Formula	System	Theory	Remark	Result
3-layer stack of MoSi2N4 in AbBcBbA BcCaCcB CaAbAaC stacking	sites lettered from the bottom, anions in capitals	optB86b-vdW	not checked against measurements	calculated E<sub>gap</sub> 1.46 eV
B3 AlAs	zinc replacing aluminum (Zn<sub>Al</sub>), charge -1, no free-carrier scattering, 1e20 defects/cm³	r²SCAN + T-matrix and Boltzmann transport	this method missed its lab check on dopants that give free carriers; the defect's scattering is probably a little low	κ<sub>L</sub> at 200 K 69.8 W m-1 K-1; κ<sub>L</sub> at 400 K 38.3 W m-1 K-1; κ<sub>L</sub> at 600 K 26.6 W m-1 K-1
HNMe2 adsorbed on bare TiN(100)	coverage 0.86 per nm², intact	r²SCAN+rVV10	-	shortest adsorbate–surface N–Ti distance 2.34 Å; largest Δd(C-N) on adsorption 0.016 Å
a shorted capacitor of tetragonal (P4mm) PbTiO3 (001) between Pt(001) electrodes	17 cation planes thick, ending in PbO, fcc Pt strained to fit the film, abrupt single-domain model, with La in place of all the outermost cations at its top interface, at the top electrode	TASK on r²SCAN+rVV10 geometries	the same calculation in r2SCAN+rVV10 missed its lab check; carriers spilled into the film in r2SCAN+rVV10, so barriers and fields reflect a pinned band edge, not the interface; a band edge is near the Fermi level in r2SCAN+rVV10, so carriers may spill into the film; includes any change in the interface's bonding	change in electron Schottky barrier height on polarization reversal (P away from minus toward the electrode) 2.56 eV
cubic diamond (C)	substitutional iron impurity (Fe<sub>C</sub>), net spin 1 μB at charge +1 and 0 μB at charge 0	r2SCAN meta-GGA	one charge would lose its carrier to a band	configuration coordinate displacement ΔQ for the +1/0 transition 0.20 amu^½ Å; largest atom displacement on changing charge state, +1/0 0.02 Å
gas-phase dissociation SiBr(OMe)3⁻ → SiBr(OMe)2⁻ + OCH3	-	ωB97M-V//ωB97X-D3(BJ)	not checked against measurements; the ion is at best metastable	dissociation energy D_0 2.38 eV
amorphous In-Ga-Zn oxide (In:Ga:Zn = 1:3:6)	O atom (neighbours Ga at 1.90 Å (which has 3 O), Ga at 1.90 Å (4 O), Zn at 2.01 Å (4 O); 2.37 Å from the defect) at an O vacancy (charge 0; the missing O was bonded to 1 Ga and 3 Zn; nearest metals Zn at 2.1 Å, Zn at 2.1 Å, Zn at 2.5 Å, Ga at 2.6 Å and Ga at 3.1 Å)	LAK with a full core hole on r²SCAN geometries	such values missed their lab check; a learned potential made the glass	O K-edge onset energy relative to that of the same atom in the defect-free cell 0.39 eV; O K-edge absorption centroid shift relative to the same atom without the defect -0.22 eV
corundum (Al<sub>2</sub>O<sub>3</sub>)	rhodium replacing aluminum (Rh<sub>Al</sub>), net spin 2 μB at charge -2 and 1 μB at charge -3	HISS	one charge is never the lowest (negative U); a lower electronic state was found; one vibration describes it poorly; such values missed their lab check	Huang–Rhys factor S for relaxation in charge state -2 from the geometry of charge state -3 77; accepting-mode phonon energy ħΩ for charge state -2, along the -2/-3 configuration coordinate 35 meV; Huang–Rhys factor S for relaxation in charge state -3 from the geometry of charge state -2 40; accepting-mode phonon energy ħΩ for charge state -3, along the -2/-3 configuration coordinate 45 meV; spectral width of the emission at T = 0 K (h⁺ capture, initial q = -3) 0.59 eV